Calculated properties

DFT (r2SCAN) gives Y2MgGa2 (P4/mbm) a shear modulus of 45 GPa and a Young's modulus of 111 GPa.
r²SCAN+rVV10 predicts that AuBiSb (C2) has a shear modulus of 16 GPa and a Young's modulus of 45 GPa.
r²SCAN+rVV10 gives Dy4AsTe3 (Cmmm) (remark: 4f moments left out) a net magnetic moment of 0.00 μB/atom.
DFT (r2SCAN) gives Ga7Al24CrN32 (Cm) a bulk modulus of 207 GPa.
r²SCAN, from the Fermi surface gives CeIr3 (R-3m) a mean plasma frequency of 2.28 eV.
r²SCAN+rVV10 predicts that ZrVW (Imma) has a shear modulus of 51 GPa and a Young's modulus of 141 GPa.
r²SCAN+D4 gives As4SeS2 (R-3m) a net magnetic moment of 0.00 μB/atom.
r²SCAN+rVV10 gives In2GeSe2 (P-3m1) a net magnetic moment of 0.00 μB/atom.